Calculated properties

compound  space group  system  method  remark  result
N on O's site near the interface of amorphous Al2O3 on amorphous In3GaZn2O8  -  6.9 Å into the amorphous In3GaZn2O8 from interface 1, at a site bonded to 1 Ga + 1 In + 2 Zn, Fermi level at the VBM of amorphous In3GaZn2O8, against N2 molecules and O2 molecules  HSE06 hybrid DFT  one site in one model; includes a wider rearrangement of the stack; not converged with the cell's size; not checked against measurements  formation energy (charge +5) -4.45 eV; formation energy (charge +3) -1.23 eV; formation energy (charge +2) 0.62 eV; formation energy (charge +1) 2.56 eV
sapphire (aluminium oxide)  -  lanthanum-on-aluminum substitution neighboring a chlorine-on-oxygen substitution, charge 0, spin 1/2, about C1 symmetry, nucleus: Cl with 3 Al at 2.13 to 2.25 Å and 1 La at 2.61 Å, part of the defect, 2.61 Å from the atom with the most spin  DD-PBE0 on HSE06 geometries  this charge is never the stable one  net spin on the atom (in its Voronoi cell) 0.057 electrons
(001) facet of SnF<sub>4</sub>  -  reaction Sn* + 4 F* + 3 HBr(g) → Sn vacancy + SnFBr3(g) + 3 HF(g) at a top Sn atom (originally bonded to 6 F), 1.65 nm^2 surface supercell  RPBE//r²SCAN+rVV10  r2SCAN+rVV10 missed its lab check on which materials etch  overall reaction energy per atom removed -0.14 eV
cleavage of the Ge–Si bond by aqueous HF<sub>2</sub>⁻ in the GeH<sub>2</sub>F-SiH<sub>3</sub> cluster model of SiGe  -  associative pathway, 3 additional explicit waters, etchant concentration 1 mol/L  r²SCAN-D4/SMD//B3LYP-D4  this method missed its lab check; rough, as its top isn't a saddle; ωB97M-V's barriers for Ge and SiGe are far above those from measured etch rates  Gibbs energy barrier at 25 °C (largest rise from the reactants or any minimum reached first) 146.5 kJ/mol; log10 of the Eyring rate per bond in s⁻¹ (25 °C, 1 mol/L of etchant) -12.9
the reaction NH3* → NH2* + H* on Mo(321) precovered with 1.8 acac per nm²  -  1.67 nm² cell, acac: acetylacetonate  RPBE//rev-vdW-DF2  not checked against measurements; the layer has a lower arrangement that the search missed  reaction energy (each species adsorbed separately) -0.74 eV
SiCl<sub>4</sub> on Ni(111)  -  -  rev-vdW-DF2  -  longest Cl-Si bond length within the adsorbate 2.04 Å
amorphous In-Ga mixed oxide with a molar In-to-Ga ratio of 1:5  -  O atom (bonded to 3 Ga; 2.69 Å from the defect) at interstitial H (charge -1; as a hydroxyl; nearest metals Ga at 2.2 Å, Ga at 2.3 Å, Ga at 2.3 Å, Ga at 2.6 Å and Ga at 2.7 Å)  LAK on r²SCAN geometries  such values missed their lab check; a learned potential made the glass; metals trap two of the electrons, and in HSE06 such forms are almost never as stable as charge +1; includes a lasting rearrangement of the glass  quadrupole coupling C_Q of ¹⁷O 5.65 MHz
Cl:Si<sub>0.5</sub>Ge<sub>0.5</sub>(100)-(2×1) with both atoms of every dimer singly Cl-terminated  -  reacted N2O (split into N2 (with no bond to the surface) and O (on Si)), adsorbate coverage of 0.82 per nm²  r²SCAN on r²SCAN+rVV10 geometries  one random arrangement of the alloy; other products may be lower  shift of the vacuum level by the adsorbate (relative to the adsorbate-free surface) -0.01 eV
anatase TiO<sub>2</sub>(001) hydroxylated to 4.7 terminal OH groups/nm²  -  surface Ti atom (bonded to 5 O, and to Cl of the adsorbate; 1.6 Å below the adsorbate-free surface's top heavy atom; one of 2 alike) beside intact adsorbed SiHCl3, adsorbate coverage of 0.78 per nm²  r²SCAN ΔSCF on r²SCAN+rVV10 geometries  its lab check passed, but had no case like this; the real surface's full reconstruction is left out; less sure for a transition metal in a compound  core-level Ti 2p3/2 binding-energy shift (relative to the substrate's own line) -0.04 eV; initial-state part of the Ti 2p3/2 shift (relative to the substrate's own line) -0.11 eV; final-state (screening) part of the Ti 2p3/2 shift (relative to the substrate's own line) 0.07 eV
single Ti atom adsorbed on Pt(100)  -  -  r²SCAN+rVV10  -  distance to the nearest Pt atom (at the easiest hop's saddle) 2.23 Å; height above the clean surface's outermost atom (at the easiest hop's saddle) 1.64 Å; Bader charge (at the easiest hop's saddle) 1.43 e; magnitude of its Hirshfeld spin moment (at the easiest hop's saddle) 0.00 μB
neutral complex [Pb(CH<sub>2</sub>N<sub>5</sub>)(OH)(H<sub>2</sub>O)<sub>3</sub>] in water  -  roughly square pyramidal, singlet, ligand bound by 1 ring N; ligand, in any protonation state: 5-aminotetrazolate  B3LYP-D4/C-PCM with no outer waters  -  bond length from Pb to the ligand's ring N 2.541 Å; bond length from Pb to hydroxide 2.236 Å; shortest bond length from Pb to water 2.648 Å; longest bond length from Pb to water 2.835 Å
amorphous Ga-Zn mixed oxide with a molar Ga-to-Zn ratio of 2:1  -  Ga atom (neighbours O at 1.84, 1.84, 1.90 and 2.00 Å; nearest metal Zn at 2.80 Å; 2.71 Å from the defect) at an O vacancy (charge +1; the missing O was bonded to 2 Ga and 1 Zn; nearest metals Ga at 1.9 Å, Zn at 2.2 Å, Ga at 2.7 Å, Ga at 3.1 Å and Ga at 3.3 Å)  HSE06 on r²SCAN geometries  not checked against measurements; a learned potential made the glass; this method's Ga and In couplings were 30 to 70% too small in two measured radicals; the isotropic part lacks core polarization; this form is never the stable one in HSE06  isotropic ⁶⁹Ga hyperfine coupling 29.4 MHz; principal ⁶⁹Ga hyperfine value (smallest in size) 29.0 MHz; principal ⁶⁹Ga hyperfine value (middle in size) 29.3 MHz; principal ⁶⁹Ga hyperfine value (largest in size) 29.8 MHz
monoclinic hafnium dioxide  -  titanium-on-hafnium substitution neighboring an indium-on-hafnium substitution, charge -1, atom: O with 1 Ti at 1.83 Å, 1 Hf at 2.16 Å and 1 In at 2.17 Å, 1.8 Å from the defect  HSE06 ΔSCF on r²SCAN geometries  such values missed their lab check  core-level O 1s binding-energy shift (relative to the same site in the perfect crystal) -0.17 eV; core-level O 1s binding-energy shift (relative to the mean over O's sites in the perfect crystal) -0.43 eV
reaction Zr(CH3O)(MeCp)2* → Zr(MeCp)2* + CH3O* on Si-terminated ZrSi2(021) (axes c < a < b)  -  -  harmonic transition-state theory on r²SCAN+rVV10//rev-vdW-DF2  the same calculation in rev-vdW-DF2 missed its lab check on barriers; the barrier may be far too high, as the top wasn't joined to the reactant; no saddle, as the path falls straight to the products  log10 of the forward rate constant in s⁻¹ (200 °C) 2.7; log10 of the forward rate constant in s⁻¹ (300 °C) 4.4; log10 of the forward rate constant in s⁻¹ (400 °C) 5.6; log10 of the backward rate constant in s⁻¹ (300 °C, per site at unit coverages) -2.4
first intermediate in the aqueous cleavage of the Si-Ge bond of Si(GeH<sub>3</sub>)<sub>3</sub>-GeH<sub>3</sub> (a cluster model of SiGe) by OH⁻ with N(CH<sub>3</sub>)<sub>4</sub>⁺  -  3 further explicit waters, etchant at 1 mol/L, its parts already together, associative path; at this point: adduct  B3LYP-D4/C-PCM  -  Si-Ge distance (bond to the leaving group) 2.389 Å; Si-O distance (new bond) 1.788 Å; angle between the new bond and the bond to the leaving group 101 degrees
zinc-blende CdS  F-43m  interstitial Au  r²SCAN with HSE06 band edges + a hydrogenic model with r²SCAN's band mass  a lower state may be missing; spin-orbit coupling matters here, and is left out; less sure for a partly filled d or f shell  transition level above valence band (+1/0) 2.08 eV; transition level below conduction band (+1/0) 0.03 eV